Simulation summary

half-Heusler TiNiSn, neutral interstitial Ni (Ni_{i}), 24-atom cell, from the pure elements by DFT (PBEsol) -> formation energy 0.2 eV
bcc Fe (Im-3m), (110) surface, 8.0 Å film by DFT (PBEsol) -> DOS within ~0.2 eV of EF 1.196 states/eV per atom, electron spin polarization in an energy window around EF 3.48 %, maximum spin magnetic moment on a single atom 2.563 μB
chalcopyrite MgGeP2, (110) face, 8.2 Å film by r2SCAN meta-GGA -> average distance from each atom to its closest neighbor 2.335 Å, film thickness (nucleus to nucleus) 6.853 Å, separation of the closest pair of atoms 2.189 Å
TaWC2 (P4/mmm) by PET-OMAD-S (machine-learned potential) -> ω_max(Γ) of the simulation cell 624.8 cm-1
CoFe (Cmmm), (100) face, 4.2 Å film by DFT (PBEsol) -> surface energy 3.0 J/m2
Ga3Al3N5P (P3m1), neutral interstitial Al (Al_{i}), 36-atom cell, from the pure elements by DFT-LDA -> formation energy 3.3 eV
TiHfCN (I-4m2), neutral C vacancy (V_{C}) (next to 4 Hf and 2 Ti), 32-atom cell by r2SCAN meta-GGA -> average nearest-neighbor outward relaxation at the defect site 0.083 Å, maximum change in position of a host atom 0.176 Å
TaWMo2 (Cmm2), (010) face, 9.1 Å film by SevenNet-0 (machine-learned potential) -> surface energy 2.5 J/m2
Hf2N2IBr, two-dimensional structure by HSE06 hybrid DFT (remark: doubtful) -> electron affinity χ 4.1 eV
YAl2InN4 (P2/m) by r2SCAN meta-GGA -> calculated E_gap 2.0 eV
theta-Al2O3 (C2/m), (100) surface, 5.8 Å film by WC (remark: doubtful: it includes the strain energy of another functional's geometry) -> surface energy 1.0 J/m2 [measured: Al2O3 (phase not stated): mean surface energy 0.905 J/m² (face)]
fcc Cu, neutral interstitial C (C_{i}), 27-atom cell by DFT (PBEsol) -> DOS within ~0.4 eV of EF 0.319 states/eV per atom